Task: estimate the r²SCAN shifted to the HSE06 gap result for Rb2PtClF3 (space group Amm2, no. 38).
Answer: long-wavelength index of refraction 1.62, electronic part of the relative permittivity (εel) 2.64, index of refraction at 589 nm 1.65, Δn (long-wavelength limit) 0.075, birefringence at 589 nm 0.082 and Vd 41

Task: estimate the r²SCAN+rVV10 result for K2Mg3Cl8 (space group C2/m, no. 12).
Answer: Mg–Cl nearest-neighbor distance 2.46 angstrom and K–Cl nearest-neighbor distance 3.03 angstrom

Task: estimate the r²SCAN+rVV10 result for C12H8Br2N2O2Ru (space group Pc, no. 7).
Answer: energy above hull (E_hull) 202 meV/atom, energy of cohesion 5.26 eV per atom and volumetric mass density 2.28 g cm⁻³

Task: estimate the r²SCAN shifted to the HSE06 gap result for NaTlMgF6 (space group P42nm, no. 102).
Answer: long-wavelength index of refraction 1.48, electronic part of the relative permittivity (εel) 2.20, index of refraction at 589 nm 1.50, Δn (long-wavelength limit) 0.034, birefringence at 589 nm 0.036 and Vd 50

Q: What does r2SCAN meta-GGA give for Ca3Cu (space group P4/mmm, no. 123)?
A: The Ca 3d projected DOS at the Fermi level (states/eV per Ca atom) is 0.80 and the Cu 3d projected DOS at the Fermi level (states/eV per Cu atom) is 0.055.

Q: What does r²SCAN+U give for RbCoRu2O8 (space group C2/m, no. 12)?
A: The spin polarization P at the Fermi energy is -100 %.

Q: What does r²SCAN+U give for Mg5FeO6 (space group C2/m, no. 12)?
A: The 3d orbital population per Fe atom (occupied states) is 6.2, the DOS-weighted average of E − E_VBM over occupied Fe 3d states is -3.41 eV, the 2p orbital population per O atom (occupied states) is 5.5 and the DOS-weighted average of E − E_VBM over occupied O 2p states is -3.88 eV.

Task: estimate the r²SCAN+U result for MgMnSc2O6 (space group R-3, no. 148).
Answer: rate of change of the band gap with pressure 35.9 meV/GPa, calculated ∂Eg/∂(ln V) -5.03 eV, calculated aV (lowest direct gap) -4.69 eV, d ln M/d ln V 0.39 and modulus of hydrostatic compression 140 GPa